Simulation summary

At the DFT (LDA) level, ordered Ta0.5Nb0.5 (P21/m, no. 11) shows a density of states within about 0.2 eV of the Fermi level of 1.417 states/eV per atom and a mean Fermi velocity of 4.062 10⁵ m/s.
According to DFT-PBEsol, ScIn2AlN4 (Amm2) (remark: without LO-TO splitting) has a top optical phonon of 642 cm-1.